Calculated properties

Calculations on Pb3HfZrTiO9 (space group P3m1) (+2% biaxial strain in the (0001) plane) with PBEsol yield a m_h* (harmonic average over directions) of 0.700 m₀, a strain energy of 9.161 meV per atom and an average in-plane normal stress (+ tensile, − compressive) of 5.550 GPa.
With rev-vdW-DF2, we obtain for PbZnGeSe₄ (space group I4̄, #82) a m_h* (harmonic average over directions) of 0.845 m₀.
Calculations on Sc₂GaAl₃N₆ (space group Cm, #8) (+2% uniaxial strain along [001], other dimensions held) with LDA (remark: doubtful) yield a m_h* (harmonic average over directions) of 4.883 m₀.
With LDA, we obtain for ordered K₀.₅Li₀.₅NbSe₂ (space group P3̄m1, #164) a m_h* (harmonic average over directions) of 0.598 m₀.
Calculations on ordered ZnCl₁.₅Br₀.₅ (space group P6̄m2, #187) with PBEsol+D3(BJ) (remark: doubtful) yield a m_h* (harmonic average over directions) of 2.202 m₀.
With revPBE, we obtain for Cs₂VPbBr₆ (space group Fm3̄m, #225) a m_h* (harmonic average over directions) of 4.870 m₀ and a highest spin magnetic moment among all atomic sites of 2.908 Bohr magnetons.
Calculations on AgBO₂ (silver metaborate) (space group I4̄2d, #122) with PBE (remark: doubtful) yield a m_h* (harmonic average over directions) of 2.342 m₀.
With PBEsol, we obtain for YScO₃ (yttrium orthoscandate) (space group P3m1, #156) (on the lattice of LaScO3) a m_h* (harmonic average over directions) of 1.035 m₀.
Calculations on B₆N₅P (space group Cm, #8) (+1.2% biaxial strain in the (001) plane) with GFN1-xTB (tight binding) yield a m_h* (harmonic average over directions) of 0.603 m₀, a strain energy of 4.542 meV per atom and an average in-plane normal stress (+ tensile, − compressive) of 8.546 GPa.
Calculations on ordered InGa₀.₅Al₀.₅O₃ (space group P6̄m2, #187) (at 8 GPa) with PBEsol yield a m_h* (harmonic average over directions) of 1.798 m₀.
With PBE+D3, we obtain for alpha-sodium aluminum dioxide (remark: doubtful) a m_h* (harmonic average over directions) of 1.048 m₀.
Calculations on Ca₂TiMnO₆ (space group Fm3̄m, #225) with PBE+U (remark: not the ground state; doubtful) yield a m_h* (harmonic average over directions) of 1.077 m₀.